Calculations on a C atom (bonded to 3 H and C; one of 4 alike) of intact adsorbed SiH3(NiPr2) on dehydrated amorphous SiO2 with strained, exposed Si sites and 1.4 free OH/nm² (at a coverage of 0.69/nm²) with r2SCAN ΔSCF on r2SCAN+rVV10 geometries (remark: its lab check passed, but had no case like this; one small patch, and a learned potential made the glass; the surface is metastable, as it has a lower form; at best metastable, as a reacted form is lower) yield a C 1s binding energy (referenced to the vacuum level of the adsorbate-free surface, calibrated to one measured line) of 290.54 eV.